Computed values

r2SCAN+D3(BJ) gives NbPt$_{2}$S$_{4}$Te$_{2}$ (space group C2/m, monoclinic) an average Nb-site bond length (2 nearest neighbors) of 2.454 Å. r2SCAN predicts that Nb6Si2BC (space group C2/m) has an average Nb-site bond length (2 nearest neighbors) of 2.229 Å. r2SCAN+D3(BJ) gives C10H8As3O6Nb (space group C2) an average Nb-site bond length (2 nearest neighbors) of 1.752 Å.